Calculated properties

| compound | space group | functional | wavenumber of the lowest-lying optical phonon at the Brillouin zone centre (negative if imaginary) [1/cm] |
|---|---|---|---|
| sodium rubidium sulfide Na2RbS3 | Amm2 | PET-MAD-S 1.6 (machine-learned potential) | 23.12 |